Calculated properties

stepped (0001) surface of 4H-SiC (bilayer step height), all other surface sites capped by H, reaction NH2* → NH* + H* (decomposition of an adsorbed fragment; the group's H moves to a surface C atom that is two bonds from its site) at two neighbouring atoms of a step's edge (C-NH2 and bare C), 2.62 nm² supercell | r²SCAN+rVV10 (remark: the reference surface relaxed to a lower form) | length of the new H-C bond in the product 1.10 Å